HSE06 hybrid DFT predicts that NaAl2TaN4 (space group R-3m) has a computed direct gap E_g^dir of 2.29 eV.